Within r2SCAN+rVV10, pseudomorphic Ni on Ta(110) is found to have a lower principal misfit strain (positive if stretched) (against its own fcc (111)) of 9.7 %, a higher principal misfit strain (positive if stretched) (against its own fcc (111)) of 34.4 % and an equi-biaxial in-plane strain referenced to volume-matched bcc (110) (positive = tensile) of 19.8 %.